Computed values

the reaction MoOCl4* → MoOCl3* + Cl* on Mo(110) precovered with 5.3 Cl per nm², 1.12 nm² cell by harmonic transition-state theory on r2SCAN+rVV10//rev-vdW-DF2 (remark: the same calculation in rev-vdW-DF2 missed its lab check on clean surfaces' barriers; the layer rearranges into a higher form than its reference, and a lower one may exist) -> log₁₀ of the reaction probability per gas-surface collision at 300 °C, without blocking by the layer 0.0